Simulation summary

MgMnSi2O6 (C2/c), (001) surface, ending in O over O and SiO, from the bulk band edges / DFT-HSE06 / VBM depth below vacuum: 6.37 eV
In2Te5 (C2/m) / r²SCAN+rVV10 / single-layer electron affinity: 3.87 eV / monolayer thickness between outermost atomic centers: 4.13 Å / interlayer spacing in the crystal: 6.74 Å / closest atomic contact between neighboring layers: 4.00 Å
monoclinic BaBiO₃ (C2/m, monoclinic), substitutional N impurity at the O site, site 8j at 0.04 0.26 0.3, in the growth that favours it most / r²SCAN with HSE06 band edges (remark: further charges may be stable) / defect formation energy ΔH_D,q (q = +1, E_F = E_V): 3.42 eV
Ba₃GeO₅ (100) (P4/ncc, tetragonal), outermost layer Ba, subsurface O, from the bulk band edges / DFT-r2SCAN / electron affinity χ: -0.44 eV
Ca2Ni0.25Co0.75WO6 (P21/c), random alloy / DFT-HSE06 / theoretical VBM–CBM gap: 3.59 eV
PKU-5 (Al4B6O15), interstitial B, in the growth that favours it most / r²SCAN with HSE06 band edges (remark: further charges may be stable) / formation energy (E_F = E_g/2): 3.69 eV
monoclinic HfO2 (P21/c), Ba on Hf's site next to Ba on Hf's site / DFT-HSE06 (remark: Ba_Hf–Ba_Hf(-2) has rearranged away from the named sites; the host may rearrange around Ba_Hf(0)) / binding energy E_b for Ba_Hf[2-] + Ba_Hf[0] → (Ba_Hf-Ba_Hf)[2-] (> 0 is attractive): 1.34 eV
Cd₃ZnSe₄ (100) (P-43m, cubic), outermost layer half a layer of Cd, subsurface 2 Se, from the bulk band edges / DFT-HSE06 / VBM depth below vacuum: 5.90 eV
LaY7O12 (C2/c), O vacancy, site 8f at 0.13 0.36 0.03, in the growth that favours it most / r²SCAN with HSE06 band edges / defect formation energy ΔH_D,q (q = +2, E_F = E_V): -6.40 eV / defect formation energy ΔH_D,q (q = +1, E_F = E_V): -3.37 eV / defect formation energy ΔH_D,q (q = 0, E_F = E_V): 0.76 eV / defect formation energy ΔH_D,q (q = -1, E_F = E_V): 5.86 eV / defect formation energy ΔH_D,q (q = -2, E_F = E_V): 11.19 eV
Ag₃InAl₂Se₆ (105) (I-4, tetragonal), outermost layer AlSe, subsurface Se, from the bulk band edges / DFT-HSE06 / electron affinity χ: 4.50 eV
GaAl₃O₆ (P-1, triclinic), Al vacancy, site 2i at 0.32 0.08 0.68 / DFT-HSE06 (remark: further charges may be stable) / transition level ε(2+/+) measured from the VBM: 0.68 eV / transition level ε(2+/+) measured down from the CBM: 5.12 eV / transition level ε(+/-) measured from the VBM: 1.47 eV / transition level ε(+/-) measured down from the CBM: 4.33 eV / transition level ε(-/2-) measured from the VBM: 1.79 eV / transition level ε(-/2-) measured down from the CBM: 4.01 eV
ZnTe (F-43m), Ga migration by the interstitial mechanism, zinc-blende, charge +1 / DFT-r2SCAN / migration barrier in all three dimensions: 1.16 eV
HfS₃ (010) (Cmcm, orthorhombic), outermost layer 2 S, subsurface Hf, from the bulk band edges / r²SCAN+rVV10 / electron affinity χ: 4.82 eV
Mg₆CdZnO₈ (P4/mmm, tetragonal), hole trapped by its own lattice distortion / DFT-r2SCAN (remark: no self-trapped carrier was found) / trapping energy: 0.00 eV
MnAlSi (I4mm, tetragonal), Si vacancy, in the growth that favours it most / r²SCAN with HSE06 band edges (remark: further charges may be stable) / defect formation energy ΔH_D,q (q = -3, E_F = E_V): 5.40 eV / defect formation energy ΔH_D,q (q = -4, E_F = E_V): 6.69 eV
NpGeBr₆ (C2/m, monoclinic) / r²SCAN+rVV10 / theoretical minimum vertical gap between the valence and conduction bands: 1.21 eV / theoretical band gap including spin-orbit coupling: 1.17 eV
Mo2Se3S (P-6m2), (0001) surface, ending in S over Mo, from the bulk band edges / r²SCAN+rVV10 / VBM depth below vacuum: 5.34 eV
orthorhombic YFeO3 (Pnma) / r²SCAN+U / minimum iron–oxygen bond distance d_min: 2.01 Å / minimum yttrium–oxygen bond distance d_min: 2.23 Å
Ca₄Ni₂Zn₃ (001) (C2/m, monoclinic), outermost layer Ca, subsurface Zn / DFT-r2SCAN / change in distance of the outermost Ca atoms from the slab midplane on relaxation: 0.01 Å
Li2HfF6 (P-31m), F vacancy / r²SCAN with HSE06 band edges (remark: further charges may be stable) / zero-phonon line (ZPL) for hole capture at q = 0: 7.58 eV / relaxation energy E_rel (hole capture, initial charge 0): 1.89 eV / average phonon energy for hole capture in charge state 0: 49 meV / lower bound on the Huang–Rhys factor S for hole capture in charge state 0: 38.3 / classical barrier ΔE_b for non-radiative hole capture in the 0 charge state: 4.27 eV / peak photon energy emitted if hole capture by the 0 charge state is radiative: 5.69 eV
rock-salt MgO, migration of the Sn_Mg–V_Mg pair, neutral / DFT-r2SCAN / migration barrier in all three dimensions: 3.00 eV / highest transition state energy for dopant hopping: 3.00 eV
3R-CuAlO₂, substitutional Si impurity at the Al site, in the growth that favours it most / r²SCAN with HSE06 band edges / formation energy (E_F = E_g/2): 2.00 eV
Na₃GaS₃ (10-2) (P2₁/c, monoclinic), outermost layer Na, subsurface Na and 2 S, from the bulk band edges / DFT-HSE06 / electron affinity χ: 1.09 eV
SrCuSeF (P4/nmm, tetragonal) / DFT-r2SCAN / minimum strontium–fluorine bond distance d_min: 2.47 Å / minimum copper–selenium bond distance d_min: 2.51 Å